## GaNaGeO4 (I-4, #82)
GGA-PBEsol results
conduction-band effective mass: 0.41 m_e